## triclinic NpTlH2F8 [P-1, #2]
r²SCAN+rVV10 shifted to the HSE06 gap results
refractive index for 589 nm light polarised at an angle of 38° to the b-axis: 1.56
RI at 589 nm (vibration direction 21° from a): 1.61
index of refraction at 589 nm for light polarized 20° from the c-axis: 1.65

## alluaudite-type NaCo3H2P3O12
r²SCAN+U shifted to the HSE06 gap results
index of refraction at 589 nm for light polarized 39° from the c-axis: 1.69
RI at 589 nm (vibration direction 15° from a): 1.70
refractive index along the b axis at 589 nm: 1.73